Simulation summary

Compound, Symmetry, System, Theory, Volume [A^3/atom]
MnWSb₂, #164, at p = 6 GPa, GGA-PBEsol, 17.6